Computed values

| compound | space group | system | method | density of states within about 0.4 eV of the Fermi level [states/eV per atom] |
|---|---|---|---|---|
| ordered Ta0.5Nb0.5N | Pmma | neutral vacant N site (next to 2 Nb and 4 Ta), 32 atoms per supercell | r2SCAN meta-GGA | 0.226 |